First-principles data

When the Zn_Si–Cr_i complex in Si-I (spin magnetic moments of 4 and 5 μB in charge states 0 and -1, respectively) is calculated with r2SCAN (remark: such values missed their lab check), the structural relaxation energy of the q = 0 state from the atomic positions of the q = -1 state is 0.07 eV, the Huang–Rhys factor S for relaxation in charge state 0 from the geometry of charge state -1 is 3.3, the effective phonon energy at charge 0, 0/-1 configuration coordinate is 20 meV, the structural relaxation energy of the q = -1 state from the atomic positions of the q = 0 state is 0.07 eV, the Huang–Rhys factor S for relaxation in charge state -1 from the geometry of charge state 0 is 3.3 and the effective phonon energy at charge -1, 0/-1 configuration coordinate is 21 meV.
When the point defect F_O in zircon-type HfSiO4 (spin magnetic moments of 0 and 1 μB in charge states +1 and 0, respectively) is calculated with r2SCAN (remark: one charge is never the lowest (negative U); from an extrapolated curve; such values missed their lab check), the structural relaxation energy of the q = 0 state from the atomic positions of the q = +1 state is 2.18 eV.
We ran HSE06 on interstitial N in HfZrO4 (space group Pc) (net spin 1 μB at charge +4 and 0 μB at charge +3, in a metastable form at charge +3) (remark: one charge is never the lowest (negative U); an unsure charge correction; from an extrapolated curve; such values missed their lab check) and found that its structural relaxation energy of the q = +4 state from the atomic positions of the q = +3 state is 1.62 eV and its Huang–Rhys factor S for relaxation in charge state +4 from the geometry of charge state +3 is 43.
We ran HISS on Y on Ca's site in CaF2 (space group Fm-3m) (net spin 1 μB at charge 0 and 0 μB at charge -1, in a metastable form at charge 0) (remark: one charge is never the lowest (negative U); such values missed their lab check) and found that its structural relaxation energy of the q = 0 state from the atomic positions of the q = -1 state is 1.46 eV, its Huang–Rhys factor S for relaxation in charge state 0 from the geometry of charge state -1 is 38, its effective phonon energy at charge 0, 0/-1 configuration coordinate is 31 meV, its structural relaxation energy of the q = -1 state from the atomic positions of the q = 0 state is 1.41 eV, its Huang–Rhys factor S for relaxation in charge state -1 from the geometry of charge state 0 is 36 and its effective phonon energy at charge -1, 0/-1 configuration coordinate is 33 meV.
When the Ba_Hf–F_O complex in m-HfO2 (at the O site with 3 Hf neighbors (average distance 2.08 Å), spin moment 1 μB in the -2 charge state and 0 μB in the -3 charge state) is calculated with HSE06 (remark: it has rearranged away from the named sites; one charge is never the lowest (negative U); such values missed their lab check), the structural relaxation energy of the q = -2 state from the atomic positions of the q = -3 state is 0.88 eV, the Huang–Rhys factor S for relaxation in charge state -2 from the geometry of charge state -3 is 24, the effective phonon energy at charge -2, -2/-3 configuration coordinate is 29 meV, the structural relaxation energy of the q = -3 state from the atomic positions of the q = -2 state is 0.78 eV, the Huang–Rhys factor S for relaxation in charge state -3 from the geometry of charge state -2 is 20 and the effective phonon energy at charge -3, -2/-3 configuration coordinate is 29 meV.
We ran r2SCAN on the point defect Sb_Ga in beta-Ga2O3 (at the Ga site with 6 O neighbors (average distance 2.00 Å), spin moment 1 μB in the +1 charge state and 0 μB in the 0 charge state) (remark: one charge is never the lowest (negative U); such values missed their lab check) and found that its structural relaxation energy of the q = +1 state from the atomic positions of the q = 0 state is 1.09 eV, its Huang–Rhys factor S for relaxation in charge state +1 from the geometry of charge state 0 is 27, its effective phonon energy at charge +1, +1/0 configuration coordinate is 34 meV and its effective phonon energy at charge 0, +1/0 configuration coordinate is 39 meV.
When N on O's site next to interstitial F in alpha-quartz SiO2 (space group P3221) (net spin 1 μB at charge -1 and 0 μB at charge -2) is calculated with r2SCAN (remark: it has rearranged away from the named sites; the pair isn't bound at some charges; such values missed their lab check), the structural relaxation energy of the q = -1 state from the atomic positions of the q = -2 state is 1.57 eV and the structural relaxation energy of the q = -2 state from the atomic positions of the q = -1 state is 2.38 eV.
We ran DD-r2SCAN on the N_O–Zn_Ga complex in InGaZnO4 (space group No. 10) (cation-ordered model, O sublattice site surrounded by 1 Ga + 3 In at 2.15 Å on average, spin moment 1 μB at charge +3 and 2 μB at charge +2, higher-energy local minimum at charge +2) (remark: it has rearranged away from the named sites; an unsure charge correction; from an extrapolated curve; such values missed their lab check) and found that its structural relaxation energy of the q = +2 state from the atomic positions of the q = +3 state is 0.96 eV and its Huang–Rhys factor S for relaxation in charge state +2 from the geometry of charge state +3 is 39.
When the point defect Ni_i in α-As2Te3 (space group No. 12) is calculated with HSE06 (remark: a lower state may be missing; unreliable, as a larger cell changes the relaxation energy greatly; this method missed its lab check on levels), the E_rel (e⁻ capture at q = +1) is 0.20 eV.
When the point defect Pt_Ga in zinc-blende GaP (spin magnetic moments of 0 and 1 μB in charge states -1 and -2, respectively) is calculated with HISS (remark: the spin is unsure; a lower electronic state was found; such values missed their lab check), the structural relaxation energy of the q = -1 state from the atomic positions of the q = -2 state is 0.35 eV, the Huang–Rhys factor S for relaxation in charge state -1 from the geometry of charge state -2 is 23, the effective phonon energy at charge -1, -1/-2 configuration coordinate is 14 meV, the structural relaxation energy of the q = -2 state from the atomic positions of the q = -1 state is 0.24 eV, the Huang–Rhys factor S for relaxation in charge state -2 from the geometry of charge state -1 is 19 and the effective phonon energy at charge -2, -1/-2 configuration coordinate is 12 meV.
We ran r2SCAN on the point defect P_Se in zinc-blende ZnSe (spin magnetic moments of 1 and 0 μB in charge states 0 and -1, respectively) (remark: depends on the cell's size; such values missed their lab check) and found that its structural relaxation energy of the q = 0 state from the atomic positions of the q = -1 state is 0.09 eV, its Huang–Rhys factor S for relaxation in charge state 0 from the geometry of charge state -1 is 4.2, its effective phonon energy at charge 0, 0/-1 configuration coordinate is 13 meV, its structural relaxation energy of the q = -1 state from the atomic positions of the q = 0 state is 0.11 eV, its Huang–Rhys factor S for relaxation in charge state -1 from the geometry of charge state 0 is 5.0 and its effective phonon energy at charge -1, 0/-1 configuration coordinate is 17 meV.
When the point defect Re_Zn in B4 ZnO (spin magnetic moments of 2 and 3 μB in charge states +3 and +2, respectively) is calculated with HISS (remark: such values missed their lab check), the structural relaxation energy of the q = +3 state from the atomic positions of the q = +2 state is 1.50 eV, the Huang–Rhys factor S for relaxation in charge state +3 from the geometry of charge state +2 is 50, the effective phonon energy at charge +3, +3/+2 configuration coordinate is 28 meV, the effective phonon energy at charge +2, +3/+2 configuration coordinate is 29 meV and the free-to-bound emission linewidth at 0 K (hole capture in charge state +2) is 0.50 eV.
We ran HISS on Bi on Y's site in cubic Y2O3 (space group Ia-3) (on the Y site with 6 O neighbours at a mean 2.28 Å, net spin 0 μB at charge -2 and 1 μB at charge -3, in a metastable form at charge -3) (remark: one charge is never the lowest (negative U); such values missed their lab check) and found that its structural relaxation energy of the q = -2 state from the atomic positions of the q = -3 state is 1.64 eV, its Huang–Rhys factor S for relaxation in charge state -2 from the geometry of charge state -3 is 63, its effective phonon energy at charge -2, -2/-3 configuration coordinate is 23 meV and its effective phonon energy at charge -3, -2/-3 configuration coordinate is 20 meV.
When the point defect Tc_Si in beta-Si3N4 (space group No. 176) (N↑ − N↓ equivalent to 0 μB at q = -3 and 1 μB at q = -4, higher-lying local minimum at q = -4) is calculated with HISS (remark: one charge is never the lowest (negative U); an unsure charge correction; such values missed their lab check), the structural relaxation energy of the q = -3 state from the atomic positions of the q = -4 state is 1.33 eV, the Huang–Rhys factor S for relaxation in charge state -3 from the geometry of charge state -4 is 31, the effective phonon energy at charge -3, -3/-4 configuration coordinate is 38 meV, the structural relaxation energy of the q = -4 state from the atomic positions of the q = -3 state is 1.10 eV, the Huang–Rhys factor S for relaxation in charge state -4 from the geometry of charge state -3 is 25 and the effective phonon energy at charge -4, -3/-4 configuration coordinate is 38 meV.
We ran HSE06 on the point defect Sn_La in hexagonal La2O3 (N↑ − N↓ equivalent to 0 μB at q = -1 and 1 μB at q = -2, higher-lying local minimum at q = -1) (remark: one charge is never the lowest (negative U); from an extrapolated curve; such values missed their lab check) and found that its structural relaxation energy of the q = -2 state from the atomic positions of the q = -1 state is 1.41 eV.
When Cu on Ti's site in tetragonal SrTiO3 (space group I4/mcm) (net spin 1 μB at charge 0 and 2 μB at charge -1, in a metastable form at charge 0) is calculated with DD-r2SCAN (remark: may be a broken-symmetry spin state; depends on the cell's size; may include a distortion of the host itself; from an extrapolated curve; such values missed their lab check), the structural relaxation energy of the q = -1 state from the atomic positions of the q = 0 state is 1.15 eV and the Huang–Rhys factor S for relaxation in charge state -1 from the geometry of charge state 0 is 29.
When the Y_Al–Va_O complex in alpha-Al2O3 (space group No. 167) (spin magnetic moments of 0 and 1 μB in charge states 0 and -1, respectively) is calculated with HSE06 (remark: such values missed their lab check), the structural relaxation energy of the q = 0 state from the atomic positions of the q = -1 state is 1.25 eV, the Huang–Rhys factor S for relaxation in charge state 0 from the geometry of charge state -1 is 22, the effective phonon energy at charge 0, 0/-1 configuration coordinate is 45 meV, the structural relaxation energy of the q = -1 state from the atomic positions of the q = 0 state is 1.27 eV, the Huang–Rhys factor S for relaxation in charge state -1 from the geometry of charge state 0 is 22 and the effective phonon energy at charge -1, 0/-1 configuration coordinate is 47 meV.
We ran DD-r2SCAN on the point defect P_Si in ZrSiO4 (space group No. 141) (N↑ − N↓ equivalent to 1 μB at q = -2 and 0 μB at q = -3, higher-lying local minimum at q = -2) (remark: it has rearranged away from the named sites; one charge is never the lowest (negative U); such values missed their lab check) and found that its structural relaxation energy of the q = -2 state from the atomic positions of the q = -3 state is 1.50 eV, its Huang–Rhys factor S for relaxation in charge state -2 from the geometry of charge state -3 is 50, its effective phonon energy at charge -2, -2/-3 configuration coordinate is 26 meV, its structural relaxation energy of the q = -3 state from the atomic positions of the q = -2 state is 1.69 eV, its Huang–Rhys factor S for relaxation in charge state -3 from the geometry of charge state -2 is 41 and its effective phonon energy at charge -3, -2/-3 configuration coordinate is 37 meV.
When the point defect Ta_i in wurtzite GaN (space group No. 186) (N↑ − N↓ equivalent to 1 μB at q = +2 and 0 μB at q = +1, higher-lying local minimum at q = +2) is calculated with r2SCAN (remark: the same atoms are lower as another defect; such values missed their lab check), the structural relaxation energy of the q = +2 state from the atomic positions of the q = +1 state is 0.69 eV, the Huang–Rhys factor S for relaxation in charge state +2 from the geometry of charge state +1 is 36, the effective phonon energy at charge +2, +2/+1 configuration coordinate is 16 meV, the structural relaxation energy of the q = +1 state from the atomic positions of the q = +2 state is 0.74 eV, the Huang–Rhys factor S for relaxation in charge state +1 from the geometry of charge state +2 is 36 and the effective phonon energy at charge +1, +2/+1 configuration coordinate is 18 meV.
We ran HSE06 on Cr on Mg's site in MgO (space group Fm-3m) (net spin 3 μB at charge +1 and 4 μB at charge 0) (remark: such values missed their lab check) and found that its structural relaxation energy of the q = +1 state from the atomic positions of the q = 0 state is 1.64 eV, its Huang–Rhys factor S for relaxation in charge state +1 from the geometry of charge state 0 is 23, its effective phonon energy at charge +1, +1/0 configuration coordinate is 66 meV, its structural relaxation energy of the q = 0 state from the atomic positions of the q = +1 state is 1.73 eV, its Huang–Rhys factor S for relaxation in charge state 0 from the geometry of charge state +1 is 25 and its effective phonon energy at charge 0, +1/0 configuration coordinate is 65 meV.
We ran r2SCAN on the point defect Mo_Cd in cubic CdTe (spin magnetic moments of 3 and 4 μB in charge states +1 and 0, respectively) (remark: such values missed their lab check) and found that its structural relaxation energy of the q = +1 state from the atomic positions of the q = 0 state is 0.28 eV, its Huang–Rhys factor S for relaxation in charge state +1 from the geometry of charge state 0 is 35, its effective phonon energy at charge +1, +1/0 configuration coordinate is 7 meV, its structural relaxation energy of the q = 0 state from the atomic positions of the q = +1 state is 0.26 eV, its Huang–Rhys factor S for relaxation in charge state 0 from the geometry of charge state +1 is 32 and its effective phonon energy at charge 0, +1/0 configuration coordinate is 7 meV.
We ran r2SCAN on the point defect N_O in monoclinic ZrO2 (space group No. 14) (O site, CN = 3 (Zr), d_avg = 2.09 Å, M = 1 μB (q = +4), 0 μB (q = +3), metastable at q = +4) (remark: it has rearranged away from the named sites; one charge is never the lowest (negative U); the spin is unsure; from an extrapolated curve; such values missed their lab check) and found that its structural relaxation energy of the q = +4 state from the atomic positions of the q = +3 state is 1.18 eV and its Huang–Rhys factor S for relaxation in charge state +4 from the geometry of charge state +3 is 24.
We ran r2SCAN on S on O's site in α-quartz GeO2 (space group P3121) (net spin 0 μB at charge +2 and 1 μB at charge +1, in a metastable form at charge +2) (remark: the same atoms are lower as another defect; from an extrapolated curve; such values missed their lab check) and found that its structural relaxation energy of the q = +2 state from the atomic positions of the q = +1 state is 1.66 eV.
When the point defect Va_Al in rhombohedral perovskite LaAlO3 (N↑ − N↓ equivalent to 2 μB at q = +1 and 1 μB at q = 0, higher-lying local minimum at q = 0) is calculated with r2SCAN (remark: the same atoms are lower as another defect; from an extrapolated curve; such values missed their lab check), the structural relaxation energy of the q = +1 state from the atomic positions of the q = 0 state is 0.76 eV and the Huang–Rhys factor S for relaxation in charge state +1 from the geometry of charge state 0 is 29.
When Si on Al's site next to a vacancy of N in wurtzite AlN (space group P63mc) (net spin 0 μB at charge 0 and 1 μB at charge -1) is calculated with HSE06 (remark: such values missed their lab check), the structural relaxation energy of the q = 0 state from the atomic positions of the q = -1 state is 0.81 eV, the Huang–Rhys factor S for relaxation in charge state 0 from the geometry of charge state -1 is 15, the effective phonon energy at charge 0, 0/-1 configuration coordinate is 45 meV, the structural relaxation energy of the q = -1 state from the atomic positions of the q = 0 state is 0.79 eV, the Huang–Rhys factor S for relaxation in charge state -1 from the geometry of charge state 0 is 14 and the effective phonon energy at charge -1, 0/-1 configuration coordinate is 47 meV.
When P on C's site next to interstitial H in 4H-SiC (space group P63mc) (on the quasi-cubic site of C, net spin 0 μB at charge +2 and 1 μB at charge +1, in a metastable form at charge +1) is calculated with r2SCAN (remark: one charge is never the lowest (negative U); it has rearranged away from the named sites; the pair isn't bound at some charges; such values missed their lab check), the structural relaxation energy of the q = +2 state from the atomic positions of the q = +1 state is 0.34 eV, the Huang–Rhys factor S for relaxation in charge state +2 from the geometry of charge state +1 is 5.9, the effective phonon energy at charge +2, +2/+1 configuration coordinate is 49 meV, the effective phonon energy at charge +1, +2/+1 configuration coordinate is 51 meV and the free-to-bound emission linewidth at 0 K (hole capture in charge state +1) is 0.31 eV.
When the point defect Fe_i in α-Bi2Se3 is calculated with r2SCAN+rVV10 with HSE06 band edges (remark: a lower state may be missing; unreliable, as a larger cell changes the relaxation energy greatly; this method missed its lab check on levels), the reorganization energy for hole capture by the q = +2 defect is 0.45 eV.
We ran HISS on Ir on Ga's site in zinc-blende GaAs (space group F-43m) (net spin 2 μB at charge 0 and 3 μB at charge -1) (remark: the spin is unsure; such values missed their lab check) and found that its structural relaxation energy of the q = 0 state from the atomic positions of the q = -1 state is 0.16 eV, its Huang–Rhys factor S for relaxation in charge state 0 from the geometry of charge state -1 is 11, its effective phonon energy at charge 0, 0/-1 configuration coordinate is 15 meV, its structural relaxation energy of the q = -1 state from the atomic positions of the q = 0 state is 0.17 eV, its Huang–Rhys factor S for relaxation in charge state -1 from the geometry of charge state 0 is 11 and its effective phonon energy at charge -1, 0/-1 configuration coordinate is 15 meV.
We ran r2SCAN on Y on Ti's site in anatase TiO2 (space group I41/amd) (net spin 2 μB at charge +1 and 1 μB at charge 0) (remark: the same atoms are lower as another defect; from an extrapolated curve; such values missed their lab check) and found that its structural relaxation energy of the q = +1 state from the atomic positions of the q = 0 state is 0.91 eV and its Huang–Rhys factor S for relaxation in charge state +1 from the geometry of charge state 0 is 23.
When the point defect Mn_B in cubic BAs (spin magnetic moments of 4 and 5 μB in charge states 0 and -1, respectively) is calculated with r2SCAN (remark: such values missed their lab check), the structural relaxation energy of the q = 0 state from the atomic positions of the q = -1 state is 0.07 eV, the Huang–Rhys factor S for relaxation in charge state 0 from the geometry of charge state -1 is 3.2, the effective phonon energy at charge 0, 0/-1 configuration coordinate is 20 meV, the structural relaxation energy of the q = -1 state from the atomic positions of the q = 0 state is 0.08 eV, the Huang–Rhys factor S for relaxation in charge state -1 from the geometry of charge state 0 is 3.7 and the effective phonon energy at charge -1, 0/-1 configuration coordinate is 22 meV.
We ran r2SCAN with HSE06 band edges on the point defect Ta_Ge in diamond-cubic Ge (space group No. 227) (remark: an unsure finite-size correction; unreliable, as a larger cell changes the relaxation energy greatly; this method missed its lab check on levels) and found that its E_rel (e⁻ capture at q = 0) is 0.12 eV and its average phonon energy for electron capture in charge state 0 is 24 meV.
When the point defect Co_Si in sinoite (Si2N2O) (spin magnetic moments of 5 and 4 μB in charge states 0 and -1, respectively) is calculated with HSE06 (remark: such values missed their lab check), the structural relaxation energy of the q = 0 state from the atomic positions of the q = -1 state is 0.68 eV, the Huang–Rhys factor S for relaxation in charge state 0 from the geometry of charge state -1 is 10, the effective phonon energy at charge 0, 0/-1 configuration coordinate is 51 meV, the structural relaxation energy of the q = -1 state from the atomic positions of the q = 0 state is 0.69 eV, the Huang–Rhys factor S for relaxation in charge state -1 from the geometry of charge state 0 is 11 and the effective phonon energy at charge -1, 0/-1 configuration coordinate is 52 meV.